orthorhombic GaIn$_{3}$Te$_{4}$ (Pmmm, No. 47), ε_[010] = -0.8%, uniaxial | r²SCAN | volume 29.0 Å³/atom
Cs2MnFeC6N6 (Fm-3m) | GGA-PBEsol | bulk modulus 90 GPa
orthorhombic Co$_{2}$Fe$_{3}$Pd$_{2}$ (Imm2, No. 44) | GGA-PBEsol | magnetic moment 1.76 μB/atom
NaLiPb2Cl6 (R3) | DD-RSH-CAM | calculated smallest direct gap 6.006 eV